{"compound": "SrPtH4", "space_group": "Immm", "method": "GGA-PBEsol", "lowest zone-center optical phonon frequency (negative if imaginary) [cm^-1]": 96.56}
{"compound": "rhombohedral ScYSb2", "space_group": "R-3m, no. 166", "method": "SCAN+rVV10", "atomic volume [Å³ per atom]": 27.2}